First-principles data

double perovskite MgLa2PtO6 by PBEsol (remark: doubtful) => electron effective mass 1.95 m0
Lu2 O2 Se1 (space group P63/mmc) by r²SCAN+D3(BJ) => electron effective mass 0.43 m0